DFT results

Compound, Space group, Case, Theory, Theoretical highest occupied to lowest unoccupied eigenvalue gap [eV]
cadmium mercury zinc telluride Cd3HgZn3Te7, No. 160, "vanadium atom occupying a Zn lattice site (site 1 of 3), 1 of 9 replaced", r²SCAN, 0.199
Cu3PSe4, Pmn21, "Nb substituting for Cu (site 1 of 2), 1 in 12", r²SCAN, 0.172